| Formula | Symmetry | Functional | V/N [A^3/atom] |
|---|---|---|---|
| SrMgAgSn2 | I-4m2 | AM05 | 26.0 |